With DFT (r2SCAN), we obtain for an O atom (bonded to 3 In; 3.80 Å from the defect) at an O vacancy holding two H (charge +2; as one H on metal and a hydroxyl; the missing O was bonded to 1 In, 1 Ga and 1 Zn; nearest metals Zn at 1.9 Å, In at 2.1 Å, Ga at 2.7 Å, Zn at 3.4 Å and Zn at 3.4 Å) in underdense amorphous InGaZnO<sub>4</sub> of density 5.53 g/cm³ (remark: not checked against measurements; a learned potential made the glass; without the cell's charged background, about 0.2 eV higher per unit of positive charge; with the core hole its sign may differ) an initial-state chemical shift of the O 1s binding energy from its mean in the defect-free film of -0.04 eV and a ΔE<sub>B</sub>(O 1s, initial state) with respect to the same site in the defect-free cell of 0.22 eV.